Rb₂LaInTe₄ in No. 10
functional: r2SCAN meta-GGA
remark: doubtful
average electron effective mass: 0.16 m_0

Na2Se in Pn-3m, on the lattice of Ag2Se
functional: r2SCAN meta-GGA
average electron effective mass: 0.28 m_0

Be3Zn3SeTe5 in P3m1
functional: SCAN+rVV10
average electron effective mass: 0.20 m_0

RaAgSF in No. 129, +3% uniaxial strain along [001], other dimensions held
functional: TASK
average electron effective mass: 0.42 m_0

C₁₀H₈I₂N₂Pt in No. 15, at 6 GPa
functional: HSE03
remark: doubtful
average electron effective mass: 2.37 m_0

BaBiLiSSe₂ in No. 63
functional: r2SCAN meta-GGA
average electron effective mass: 0.30 m_0

MgZnO₂ in No. 8, -1.6% biaxial strain in the (001) plane
functional: DFT (PBEsol)
average electron effective mass: 0.26 m_0

BeCdHgS3 in P3m1
functional: DFT (PBEsol)
average electron effective mass: 0.13 m_0

PSiF7 in P-1
functional: rVV10
remark: doubtful
average electron effective mass: 2.24 m_0

MoWN₄ in No. 187, +3% biaxial strain in the (11-20) plane, other dimensions held
functional: HSE06 hybrid DFT
average electron effective mass: 0.61 m_0

NaLiZnS₂ in No. 156, +1.5% biaxial strain in the (0001) plane, other dimensions held
functional: HSE06 hybrid DFT
average electron effective mass: 0.23 m_0

C16H11ClO in P1, +2.25% uniaxial strain along [010], other dimensions held
functional: HSE06+D3(BJ)
remark: doubtful
average electron effective mass: 6.00 m_0

GeClF3 in Cmc21, at 3 GPa
functional: rVV10
average electron effective mass: 0.55 m_0

cubic hafnium(IV) nitride, +2.4% uniaxial strain along [111], other dimensions held
functional: DFT (PBEsol)
average electron effective mass: 0.38 m_0

LaAuO₂ in No. 58, +1% biaxial strain in the (010) plane
functional: DFT (PBEsol)
average electron effective mass: 0.40 m_0

Zn₄MnSe₄Te in No. 82
functional: r2SCAN+rVV10
average electron effective mass: 0.12 m_0

strontium hexafluorosilicate in No. 148
functional: GAM
average electron effective mass: 0.57 m_0

NaRhS₂ in No. 160
functional: DFT (PBEsol)
average electron effective mass: 0.33 m_0

In₂Ga₅P₇ in No. 160, +4.5% uniaxial strain along [0001]
functional: DFT (PBEsol)
average electron effective mass: 0.07 m_0

KRb₅Cu₂Br₄ in No. 12, on the lattice of KRb5Au2Br4
functional: r2SCAN meta-GGA
remark: doubtful
average electron effective mass: 0.77 m_0

cinnabar (HgS) in P3221
functional: r2SCAN+D3(BJ)
remark: doubtful
average electron effective mass: 0.59 m_0
experiment: HgS (β, F-43m): electron mass = 0.028 m_e

N in Immm
functional: DFT-LDA
average electron effective mass: 2.35 m_0

Cd₂PbSe₂Te in No. 156, on the lattice of Cd2HgSe2Te
functional: DFT-LDA
average electron effective mass: 0.37 m_0

Pb₂H₆Zn in No. 14
functional: r2SCAN meta-GGA
average electron effective mass: 0.31 m_0